- reaction Al(dmap)Cl* → AlCl* + dmap* on Al-terminated Ni2Al3(10-11), dmap: 1-dimethylamino-2-propoxide: rev-vdW-DF2 (remark: DFT didn't follow the whole path) length of the breaking Al-O bond in the transition state 2.55 Å, magnitude of the TS imaginary frequency with the slab atoms held fixed 141 cm^-1, ZPE difference between transition state and initial state -0.04 eV
- monoclinic hafnium oxide [P21/c], complex of a tungsten-on-hafnium substitution and a hafnium vacancy defect (W_Hf–Vac_Hf), charge -1, spin 1/2, about C1 symmetry, nucleus: W with 7 O at 1.75 to 2.30 Å, part of the defect, 3.67 Å from the atom with the most spin: DD-PBE0 on HSE06 geometries (remark: transition-metal guests' couplings missed their lab check; this charge is never the stable one; the PAW potential made test molecules' isotropic parts too large; the isotropic part lacks core polarization) A_iso(¹⁸³W) -0.51 MHz
- 4H-silicon carbide, complex of a carbon-on-silicon antisite defect and a chlorine-on-carbon substitution (C_Si–Cl_C), 4H polytype, charge +3, on the Si site with 4 C at 1.88 to 1.89 Å and the C site with 4 Si at 1.88 to 1.90 Å: r2SCAN meta-GGA (remark: such values missed their lab check; the frozen core may make Si's shifts 10 to 20% too large) initial-state contribution to the Si 2p XPS binding-energy shift from the pristine crystal, averaged over 3 atoms 2.9 Å from the defect centre 1.91 eV, initial-state contribution to the Si 2p XPS binding-energy shift from the pristine crystal, averaged over 4 atoms 3.1 Å from the defect centre 1.25 eV, initial-state contribution to the Si 2p XPS binding-energy shift from the pristine crystal, averaged over 3 atoms 3.7 Å from the defect centre 1.11 eV
- cubic Zn4SeS3 [P-43m], platinum-on-zinc substitution (Pt_Zn), an ordered alloy, in the growth that favours it most, with chemical potentials relative to the elements of -0.2 eV for Pt and -1.07 eV for Zn: r2SCAN with HSE06 band edges (remark: not checked against measurements) E_form at the VBM (q = +2) 1.42 eV, E_form at the VBM (q = +1) 1.40 eV, E_form at the VBM (q = 0) 2.22 eV, E_form at the VBM (q = -1) 4.00 eV, E_form at the VBM (q = -2) 6.61 eV, formation energy for EF in the middle of the band gap 2.22 eV